Computed values

At the LAK on r²SCAN geometries level, an In atom (bonded to 6 O; to 4 O without the defect; 3.44 Å from the defect) at an O vacancy (charge +2; the missing O was bonded to 3 In; nearest metals In at 1.7 Å, In at 2.3 Å, In at 2.4 Å, In at 3.1 Å and In at 3.3 Å) in amorphous mixed oxide of indium, gallium and zinc in the atomic proportions 10:1:1 (remark: such values missed their lab check, which had only other elements; a learned potential made the glass; includes a lasting rearrangement of the glass) shows a ¹¹⁵In quadrupolar coupling constant C_Q of -262 MHz.
According to ωB97M-V/SMD//B3LYP-D4, aqueous Si-Ge scission with the HF/H3O⁺ pair as the etchant (Si(GeH3)(OH)2-GeH3 cluster for SiGe) (3 additional explicit water molecules, 1 M preassociated etchant, associative pathway) (remark: this method missed its lab check; the change with temperature is unreliable; ωB97M-V's barriers for Ge and SiGe are far above those from measured etch rates) has an activation free energy at 80 °C (largest rise from the reactants or any earlier minimum) of 80.7 kJ mol⁻¹ and a log10 of the pseudo-first-order Eyring rate constant per bond in s⁻¹ at 80 °C and 1 mol/L preassociated etchant of 0.9.
At the r²SCAN on HSE06 geometries level, Ni on the In site (Ni_In) in bixbyite indium sesquioxide (Ia-3) (charge 0, spin 1/2, on the In site with 6 O at a mean 2.18 Å, about Ci symmetry, nucleus: Ni with 6 O at 1.96 to 2.18 Å, part of the defect and with the most spin) (remark: not checked against measurements) shows a nickel-61 quadrupolar coupling constant CQ of -29.5 MHz.
According to PBE0-D3(BJ)//ωB97X-D3(BJ), the gas-phase ion-pair formation e⁻ + SiMe2(iPr) → SiMe2⁻ + iPr⁺ + e⁻ (remark: not checked against measurements) has a 0 K thermochemical threshold energy of 9.27 eV.
At the PBE0-D3(BJ)//ωB97X-D3(BJ) level, the gas-phase dissociative ionization e⁻ + InCl2(OtBu) → InCl(OtBu) + Cl⁺ + 2 e⁻ (remark: not checked against measurements) shows a 0 K thermochemical threshold energy of 16.62 eV.
According to HSE06 on r²SCAN+rVV10 geometries, polar Pca2₁ ZrO2 containing Ba on 3.12% of cation sites together with compensating O-site vacancies on 1.56% of O sites (film orientation (111), biaxial strain -1%, one Zr31BaO63 SQS, switching path: uniform, via Pbcm, oxygen through the cation planes) has a calculated energy gap (at the transition state) of 5.0 eV.
At the rev-vdW-DF2 level, a 4-layer stack of MoS2 in AbA BaB AbA BaB stacking (sites lettered from the bottom, anions in capitals) (remark: not checked against measurements) shows a vertical distance between the adjacent surface atomic planes of layers 1 and 2, counted from the bottom of 3.041 Å, a vertical distance between the adjacent surface atomic planes of layers 2 and 3, counted from the bottom of 3.040 Å and a vertical distance between the adjacent surface atomic planes of layers 3 and 4, counted from the bottom of 3.041 Å.
At the RPBE//rev-vdW-DF2 level, the reaction Ir(MeCp)(chd)* + H* → Ir(chd)* + MeCpH* on Ir(111) (MeCpH: 1-methylcyclopentadiene, chd: 1,3-cyclohexadiene) (remark: this method puts whole depositions too far uphill) shows a ΔEr (each adsorbed species calculated separately) of -1.98 eV.
According to ωB97M-V//ωB97X-D3(BJ), gaseous LaCl2(NEtMe) (name: dichloro(ethylmethylamido)lanthanum) has a La 6s character of the added electron's orbital in the geometry-optimised anion of 43 %, a La 5d character of the added electron's orbital in the geometry-optimised anion of 38 %, a fraction of the relaxed anion's excess-electron orbital outside the occupied free-atom shells of 18 % and a root-mean-square radius of the excess electron's orbital at the optimized anion geometry of 2.6 Å.
According to ωB97M-V//ωB97X-D3(BJ), the gas-phase dissociative electron attachment e⁻ + MoMe(CO)2 → MoMe(CO)⁻ + CO (remark: not checked against measurements; a ground state's spin is unsure) has a 0 K thermochemical threshold energy of 0.66 eV.
According to transition-state theory on r²SCAN+rVV10, the reaction OH* + HCOOH → O2CH* + H2O on a-HfO2 with a surface OH coverage of 6.7 per nm² (supercell area 1.19 nm², p_gas = 10 Pa) (remark: this method missed its lab check on sticking probabilities; an upper limit; no saddle was found; one patch of a glass that a learned potential made) has a log10 of the reactive sticking coefficient at 250 °C of 0.0.
According to GGA-PBEsol, an ordered alloy with C on 1 of 16 Si sites in Si (Fd-3m) (neutral Si15C cell of symmetry F-43m) has an average lattice constant a (per host unit cell) of 5.303 Å.
At the ωB97M-V/SMD//B3LYP-D4 level, the second transition state in the aqueous cleavage of the Ga-P bond of GaCl2(H2O)-PH2 (a cluster model of GaP) by acid hydrolysis with H3O⁺ (3 further explicit waters, etchant at 1 mol/L, hydrolysis; at this point: Ga-P breaks) shows a Wiberg bond index (WBI) for the Ga-P bond to the departing group of 0.23, a net atomic charge of the gallium centre from intrinsic atomic orbitals of 1.01 e and an IAO partial charge of the leaving phosphorus atom of 0.12 e.
At the HSE06 (partly with r²SCAN force constants) + T-matrix level, Cd on C's site in C (Fd-3m) (charge +1, 3 unpaired electrons) (remark: not checked against measurements; leaves out scattering by the defect's spin or reorientation; from a small supercell, whose images affect the defect strongly) shows a ν_res for phonon scattering of 5.2 THz.
At the r²SCAN+rVV10 level, layered hexagonal ZnO doped with 4.17 cat% Cd, held flat (relaxed lattice parameters and positions (zero stress), one Zn46Cd2O48 SQS, no configurational averaging) shows a Bader charge of Zn (average) of 1.31 e, a Bader charge of Cd (average) of 1.24 e and a Bader charge of O (average) of -1.31 e.
According to GGA-PBEsol, wz-AlN with a cation-site Lu concentration of 4.17% (relaxed lattice parameters and positions (zero stress), one Al46Lu2N48 SQS, no configurational averaging) (remark: the same calculation in r2SCAN+rVV10 missed its lab check) has a squared thickness-mode coupling factor k_t² of 8.5 %.
According to HSE, a C interstitial (C_i) in alpha-aluminium oxide (R-3c) (total spin moment of 0 μB in the +4 charge state and 1 μB in the +3 charge state, with a metastable structure in the +4 charge state) (remark: the same atoms are lower as another defect; an unsure charge correction; such energies were too low in their lab check) has an Eem for electron capture at q = +4 (vertical, if radiative) of 3.85 eV and a vertical photoionization energy for hole emission from charge state +4 of 4.26 eV.
According to RPBE on rescaled rev-vdW-DF2 geometries, a substitutional Sb atom in the top layer of Nb(110) (remark: the same calculation in rev-vdW-DF2 missed its lab check on pure metals) has a substitution energy E_sub with SbH3 gas minus 3/2 H2 as the Sb reservoir and solid Nb as the Nb reservoir of -2.96 eV and a seg. energy (ref. like site at depth 4.6 Å, negative favors this site) of -1.21 eV.
According to HISS, W on Ga's site near the interface of amorphous SiO2 on amorphous InGaZnO4 (2.7 Å into the amorphous InGaZnO4 from interface 1) (remark: one site in one model; shallow levels aren't counted; includes a wider rearrangement of the stack) has a stable charge state across the a-InGaZnO4 band gap of 3 e.
According to rev-vdW-DF2, a substitutional Pt atom in the top layer of W(100) (remark: this method missed its lab check on pure metals) has an E_f(Pt_W) with respect to solid Pt and W of -1.55 eV and a seg. energy (ref. like site at depth 4.6 Å, negative favors this site) of -2.29 eV.
At the CCSD(T)//PBE0-D3(BJ) level, the gas-phase reaction InH2(OiPr) → InH3 + Me2CO (remark: not checked against measurements) shows an enthalpy of reaction at 298 K of 91.1 kJ mol⁻¹.
At the PBE0-D3(BJ)//ωB97X-D3(BJ) level, the gas-phase dissociative ionization e⁻ + RhOF → RhF + O⁺ + 2 e⁻ (remark: not checked against measurements) shows a 0 K thermochemical threshold energy of 17.94 eV.
At the ωB97M-V/SMD//B3LYP-D4 level, aqueous Si-O scission with the HF/H3O⁺ pair as the etchant (SiF3-OSi(OH)3 cluster for SiO2) (3 additional explicit water molecules, 1 M preassociated etchant, associative pathway) (remark: this method missed its lab check) shows a gas-phase ΔEel part of the activation Gibbs energy at 25 °C of 30.0 kJ mol⁻¹, a solvation contribution to the Gibbs free energy of activation (implicit solvent, 25 °C) of -72.4 kJ mol⁻¹, a vibrational zero-point term in the activation Gibbs energy at T = 25 °C of 19.9 kJ mol⁻¹, a thermal enthalpy contribution to the Gibbs free energy of activation at 25 °C of -3.2 kJ mol⁻¹ and an entropy term (-TΔS) of the free energy barrier at 25 °C of 64.6 kJ mol⁻¹.
At the rev-vdW-DF2 level, surface-bound SiI3CH3 on silicon-terminated C54-TiSi2(111) shows a ZPE change on adsorption of 0.01 eV, a q_ads (Bader) of -0.01 e, an adsorbate-induced work function change, one adsorbate per 1.36 nm² of -0.73 eV and a harmonic ν_max of the adsorbate of 3039 cm-1.
According to r²SCAN-D4//ωB97X-D3(BJ), the gas-phase dissociative ionization e⁻ + Si(iPr)F2 → SiF2⁺ + iPr + 2 e⁻ (remark: not checked against measurements) has a 0 K thermochemical threshold energy of 12.01 eV.
At the harmonic transition-state theory on r²SCAN+rVV10//rev-vdW-DF2 level, the elementary step H2O* + F* → HF* + OH* on Co(0001) (remark: the same calculation in rev-vdW-DF2 missed its lab check on barriers) shows a common logarithm of the rate constant of the forward reaction in s⁻¹ per site, at 200 °C and unit coverages of 8.3, a common logarithm of the rate constant of the forward reaction in s⁻¹ per site, at 300 °C and unit coverages of 8.8, a common logarithm of the rate constant of the forward reaction in s⁻¹ per site, at 400 °C and unit coverages of 9.3 and a log10(k_rev/s⁻¹) at 300 °C, per site at unit coverages of 11.0.
According to PBEsol ΔSCF on r²SCAN geometries, the Ga–vacancy complex (Ga_Ge–Va_O) in argutite (germanium oxide) (charge +1, atom: O with 2 Ge at 1.79 to 1.99 Å and 1 Ga at 1.88 Å, 1.9 Å from the defect) (remark: such values missed their lab check) has an O 1s core-level binding energy shift from the defect-free crystal of 0.52 eV.
According to ωB97M-V//ωB97X-D3(BJ), gaseous C6H5Cl (name: chlorobenzene) has a C 2p character of the orbital vacated on vertical ionization of 77 %, a Cl 3p character of the orbital vacated on vertical ionization of 21 % and an RMS radius of the orbital vacated by vertical ionization of 2.1 Å.
At the r²SCAN on PBEsol geometries level, randomly located aluminum vacancy defects (V_Al) in HfAl3 (I4/mmm) (D0₂₂ structure, 6.2 defects per 100 lattice sites, i.e. 8% of the Al sublattice) shows a rough proportion of the projected density of states (PDOS) at the Fermi energy due to hafnium of 78 % and a rough proportion of the projected density of states (PDOS) at the Fermi energy due to aluminum of 22 %.
At the HSE level, an O atom (bonded to 3 Al at 1.71 to 1.87 Å; 2.9 Å from the defect's centre; 5.1 Å into the amorphous Al2O3 from the interface at the Ga face (0001) of Al0.25Ga0.75N) at an O vacancy (charge +2; 4.8 Å into the amorphous Al2O3 from the interface at the Ga face (0001) of Al0.25Ga0.75N) in a stack of Al2O3 on Al0.25Ga0.75N(0001) (remark: one small model of the interface; the glass has partly ordered; includes a wider rearrangement of the stack) shows a q_IAO(O) in the ground state of -0.92 e.
At the optB88-vdW//r²SCAN+rVV10 level, the reaction O-H* + HfCp2Me2 → O-Hf(C5H5)2Me* + CH4 (HfCp2Me2 = bis(cyclopentadienyl)dimethylhafnium) on a-SiO2 with a surface OH coverage of 4.1 per nm² (simulation cell cross-section 1.45 nm²) (remark: r2SCAN+rVV10 missed its lab check on barriers; a lower path may exist; one patch of a glass that a learned potential made; the slab has a lower form) shows an activation barrier relative to the adsorbed state of 0.38 eV and an ETS relative to the separated reactants of -1.05 eV.
At the r²SCAN+rVV10 level, AlCl3 adsorbate on the clean (111) surface of palladium (associative (non-dissociative) adsorption at 0.95 nm⁻²) shows an adsorbate net charge from Bader analysis of 0.23 e and a Δφ upon adsorption of 0.21 eV.